First-principles data

## tetragonal ordered CdS0.5Se0.5 [P-4m2, no. 115], manganese on the cadmium site, 25% Mn-doped
PBE results
net spin magnetic moment per cell: 5 μB
highest spin magnetic moment among all atomic sites: 4.092 μB

## β-Ga2O3 [C2/m], Sn substituting for Ga (4-fold site), 12.5% Sn
TPSS results
remark: doubtful
net spin magnetic moment per cell: 0.371 μB
highest spin magnetic moment among all atomic sites: 0.092 μB

## 2H-MoSe2, tantalum on the molybdenum site, +3.6% (0001) epitaxial strain, dopant fraction 1/8
PBEsol results
remark: doubtful
net spin magnetic moment per cell: 0.014 μB
highest spin magnetic moment among all atomic sites: 0.003 μB

## orthorhombic ordered SnS1.5Se0.5 [Ima2, no. 46], gallium on the tin site (next to 4 S and 2 Se), site fraction 1/8
r2SCAN+rVV10 results
remark: doubtful
net spin magnetic moment per cell: 0.332 μB
highest spin magnetic moment among all atomic sites: 0.092 μB

## monoclinic titanium vanadium oxide (Ti3VO8) [Pm, no. 6], chlorine on the oxygen site (site 3 of 8), site fraction 1/16
PBE results
net spin magnetic moment per cell: 3 μB
highest spin magnetic moment among all atomic sites: 1.397 μB

## rhombohedral gallium scandium oxide (GaSc3O6) [R-3, no. 148], lead on the scandium site (site 1 of 2), site fraction 1/12
PBEsol results
net spin magnetic moment per cell: 1 μB
highest spin magnetic moment among all atomic sites: 0.493 μB

## β-Si3N4 [P63/m, no. 176], neutral vacancy on the nitrogen sublattice (site 1 of 2), 28 atoms per supercell
LDA results
net spin magnetic moment per cell: 1 μB
highest spin magnetic moment among all atomic sites: 0.106 μB

## MgCd4ZnSe6 [Pm], Sb substituting for Se (site 2 of 6), 1 in 12
LDA results
remark: doubtful
net spin magnetic moment per cell: 0.445 μB
highest spin magnetic moment among all atomic sites: 0.096 μB

## trigonal ordered YSc1.5Al0.5N3 [P3m1, no. 156], neutral vacancy on the yttrium sublattice (site 2 of 2), 36 atoms per supercell
RPBE results
remark: doubtful: the moment doesn't fit the electron count, so bands are partly filled on this k-mesh
net spin magnetic moment per cell: 1.838 μB
highest spin magnetic moment among all atomic sites: 0.257 μB

## GaSe, Sn substituting for Ga in a sheet, 1 in 18
PBE results
remark: doubtful: the moment doesn't fit the electron count, so bands are partly filled on this k-mesh
net spin magnetic moment per cell: 0.500 μB
highest spin magnetic moment among all atomic sites: 0.056 μB

## La2O2Se [C2/m], neutral La vacancy, under +1% of biaxial strain in the (10-10) plane, 30-atom cell
PBEsol results
remark: doubtful
net spin magnetic moment per cell: 0.029 μB
highest spin magnetic moment among all atomic sites: 0.004 μB

## orthorhombic SiS2 [Ibam, no. 72], antimony on the sulfur site, site fraction 1/24
PBE+D3(BJ) results
net spin magnetic moment per cell: 1.002 μB
highest spin magnetic moment among all atomic sites: 0.301 μB

## S [P3121], Br substituting for S, 1 in 27
AM05 results
net spin magnetic moment per cell: 1 μB
highest spin magnetic moment among all atomic sites: 0.217 μB

## KO3Br [R3m], neutral Br interstitial, 45-atom cell
PBE results
net spin magnetic moment per cell: 1 μB
highest spin magnetic moment among all atomic sites: 0.407 μB

## rhombohedral ordered In0.5Ga0.25Al0.25As [R3m, no. 160], neutral vacancy on the arsenic sublattice (next to 1 Ga and 3 In), 32 atoms per supercell
PBEsol results
remark: doubtful
net spin magnetic moment per cell: 0.327 μB
highest spin magnetic moment among all atomic sites: 0.030 μB

## In2GaAl3N6 [Cm], neutral Al interstitial, 36-atom cell
PBEsol results
remark: doubtful
net spin magnetic moment per cell: 0.481 μB
highest spin magnetic moment among all atomic sites: 0.082 μB